Computed values

Cr₃Mo₂C₂ (No. 12), uniaxial [100] strain of +1.2%; DFT-HSE06; calculated band-gap energy: 0.00 eV
Ni₃PdZr₂HfSb₄ (No. 6), +1.6% (001) biaxial strain; DFT-HSE06; calculated band-gap energy: 0.00 eV
TbTe (Fm-3m), -2% biaxial strain in the (110) plane; DFT-HSE06; maximum local spin moment: 5.978 μ_B
TiCr₂Te₂Se₂ (No. 8), uniaxial [100] strain of -1.5%; DFT-PBEsol; cell parameter a: 13.41 angstrom; b-axis length: 3.722 angstrom; c: 6.664 angstrom; theoretical density: 6.450 g/cm3; average nearest-neighbour interatomic distance: 2.563 angstrom; minimum first-shell distance around Ti: 2.548 angstrom
La6BiSbSe6 (Cm); DFT-PBEsol; V/N: 35.1 Å³/atom
PtFe₂ (No. 12), at 3 GPa; MGGAC; net magnetic moment μ: 2.07 Bohr magnetons per atom
scandium dioxide (No. 12), +1.2% (001) biaxial strain; DFT-HSE06 (remark: doubtful); direction-averaged hole mass mh (harmonic mean): 1.688 mₑ
Ti₂V₃Se₇Te₃ (No. 156); r2SCAN+rVV10; theoretical density: 5.739 g/cm3; average nearest-neighbour interatomic distance: 2.563 angstrom; cell parameter a: 3.549 angstrom; c: 31.42 angstrom; mean distance between the vanadium site and the 6 closest atoms: 2.582 angstrom